{"compound": "NaFeCr2O8", "space_group": "C2/m", "method": "PBEsol+U", "net magnetization [μ_B/atom]": 0.42}
{"compound": "cubic Cu4As6N12O", "space_group": "I-43m, No. 217", "system": "at a pressure of 6 GPa", "method": "hybrid DFT (HSE06)", "net magnetization [μ_B/atom]": 0.17}